According to r2SCAN, Tm3Ir3Ga8 (Immm) has a volume of 18 Å³ per atom.
At the r2SCAN level, trigonal CaYZn2Al2 (P-3m1) shows an interband ε2 (3 eV) of 12 and an interband ε2 (5 eV) of 5.5.
According to r2SCAN+rVV10 shifted to the HSE06 gap, orthorhombic BaAg2Se2 (Pnma) has a refractive index at long wavelengths of 2.81, an electronic permittivity of 7.90, a refractive index at 589 nm of 3.09, a birefringence at long wavelengths of 0.109, a birefringence at 589 nm of 0.569 and an onset of direct absorption at 1 per μm of 1.21 eV.
According to r2SCAN+rVV10 shifted to the HSE06 gap, Tl2US3 (P21/m) has a refractive index at 589 nm (at 22° from a) of 2.68, a refractive index at 589 nm (at 26° from c) of 2.80 and a refractive index at 589 nm (along b) of 3.01.
According to r2SCAN + SOC, trigonal LiPbRhF6 (P-31c) has a valence spin splitting of 0.00 meV, a valence spin splitting coefficient α of 0.00 eV Å, a conduction spin splitting of 0.00 meV and a conduction spin splitting coefficient α of 0.00 eV Å.
At the r2SCAN level, monoclinic MgTa2Ir3Sb3 (Cc) shows a mean Bader basin volume (Mg) of 5.8 Å³, a mean Bader basin volume (Ta) of 14.9 Å³, a mean Bader basin volume (Ir) of 24.9 Å³ and a mean Bader basin volume (Sb) of 23.2 Å³.
At the r2SCAN level, orthorhombic EuAl2Ge (Pnma) shows a log moment slope with log volume of 0.02 and a hydrostatic bulk modulus of 59.6 GPa.
At the r2SCAN level, rhombohedral CaCrAs2 (R-3m) shows a log moment slope with log volume of 0.85 and a hydrostatic bulk modulus of 70.4 GPa.
According to r2SCAN+rVV10, monoclinic C10H4F2 (P2_1/c) has a mean Bader basin volume (C) of 11.1 Å³, a mean Bader basin volume (H) of 5.6 Å³ and a mean Bader basin volume (F) of 15.9 Å³.
According to HSE06, monoclinic Ta5S8 (C2/m) has a computed band gap of 0.0 eV.
According to r2SCAN+rVV10, orthorhombic AgF2 (Cmce) has an electron density of states mass of 8.6 m_e, an effective density of conduction states at 300 K of 6.4e+20 per cm³, a distance to the next conduction band of its spin of 4.18 eV, a hole mass of 3.2 m_e, a hole density of states mass of 5.5 m_e and an effective density of valence states at 300 K of 3.3e+20 per cm³.
At the r2SCAN+rVV10 level, triclinic C5H6Cl2GaN (P-1) shows an electrons per atom (filled shells, Ga 4p) of 1.2, a band centre from the valence band top (filled shells, Ga 4p) of -2.06 eV, an electrons per atom (filled shells, C 2p) of 2.8, a band centre from the valence band top (filled shells, C 2p) of -4.18 eV, an electrons per atom (filled shells, Cl 3p) of 5.5 and a band centre from the valence band top (filled shells, Cl 3p) of -0.98 eV.
At the r2SCAN level, hexagonal MgZr2Cu6 (P6/mmm) shows an electrons per atom (filled shells, Zr 4d) of 3.4, a band centre from the Fermi level (filled shells, Zr 4d) of -2.17 eV, an electrons per atom (filled shells, Cu 3d) of 9.7 and a band centre from the Fermi level (filled shells, Cu 3d) of -3.16 eV.
According to r2SCAN+rVV10, cubic Ba3BiO (Pm-3m) has a permittivity at 633 nm (ε1) of 5.4 and a permittivity at 633 nm (ε2) of 1.2.
At the r2SCAN level, tetragonal TmFe4Al8 (I4/mmm) shows an elastic constant (C11) of 287 GPa, an elastic constant (C12) of 38.1 GPa, an elastic constant (C13) of 43.2 GPa, an elastic constant (C33) of 270 GPa, an elastic constant (C44) of 72.8 GPa and an elastic constant (C66) of 79.2 GPa.
According to r2SCAN, hexagonal NaCaHoH6 (P-6) has an electron density of states mass of 3.1 m_e, an effective density of conduction states at 300 K of 1.3e+20 per cm³, a distance to the next conduction band of 0.59 eV, a hole mass of 1.8 m_e, a hole density of states mass of 4.5 m_e and an effective density of valence states at 300 K of 2.4e+20 per cm³.